Within r2SCAN, the half-Heusler LiAlSi(311) surface (half a plane of Li termination above Al, from the bulk band edges) is found to have a CBM depth below vacuum of 3.0 eV.

the CaCu₂O₃(100) surface (space group #59) (CaCu₂O₃ termination above CaCu₂O₃) was studied in r2SCAN, where its unoccupied surface-state depth (Ec − Ess) equals 0.37 eV and its average surface stress (fxx + fyy)/2 (positive in tension) equals 1.4 N/m.

the strontium zirconium selenide(001) surface (space group #62) (Se termination above Sr) was studied in r²SCAN+rVV10, where its average surface stress (fxx + fyy)/2 (positive in tension) equals -0.2 N/m.

Within r²SCAN with HSE06 band edges, fluorine replacing oxygen in BaNdGaO₄ (space group #19) (4a (0.24, 0.45, 0.3)) (remark: further charges may be stable) is found to have a ZPL position for hole capture by a center of charge -1 of 3.75 eV, a dFC (hole capture, initial charge state -1) of 1.92 eV, a PL peak position for radiative hole capture by the -1 charge state of 1.83 eV and an emission bandwidth at room temperature for hole capture by a center of charge -1 of 0.79 eV.